Simulation summary

compound	symmetry	system	theory	remark	result
Co3CrMg2S8	No. 166	neutral Mg-site vacancy (V_{Mg}), 28-atom supercell	r2SCAN+rVV10	not the ground state	net spin moment of the cell 4 μB; largest spin moment on one atom 2.804 μB
Ca3RhSr	No. 2	(001) face, 21.1 Å slab	hybrid DFT (HSE06)	-	work function 2.60 eV
GaMg3Zn8	No. 8	-	HLE17	-	density of states within about 0.4 eV of the Fermi level 0.290 states/eV per atom
PPt5Sn	No. 123	-	DFT (r2SCAN)	-	lattice constant a 3.955 Å; lattice constant c 7.109 Å